Calculated properties

| formula | case | functional | remark | result |
|---|---|---|---|---|
| HCO(a) → CH(a) + O(a) on the Rh(111) surface with a preadsorbed oxygen density of 7.9 atoms/nm² | 1.01 nm² cell | RPBE//rev-vdW-DF2 | the layer rearranges into a higher form than its reference, and a lower one may exist; the search may have missed a lower arrangement of the layer | forward barrier E_a,fwd, referenced to the adsorbed reactant 2.05 eV; reverse activation energy relative to the separately adsorbed products 1.22 eV; transition-state destabilisation relative to the clean surface, both energies referenced to the gas (positive = less stable) 1.60 eV |
| amorphous indium gallium zinc oxide with an atomic ratio of In:Ga:Zn = 1:1:4 | O atom (bonded to 2 In and 2 Zn; 2.73 Å from the defect) at interstitial H (charge -1; as H on metal; nearest metals Zn at 1.6 Å, Zn at 2.0 Å, Zn at 2.5 Å, Zn at 2.7 Å and Zn at 3.1 Å) | LAK on r2SCAN geometries | such values missed their lab check; a learned potential made the glass; usually not the lowest form at this charge | ¹⁷O quadrupole coupling C_Q (eQV_zz/h) -2.03 MHz |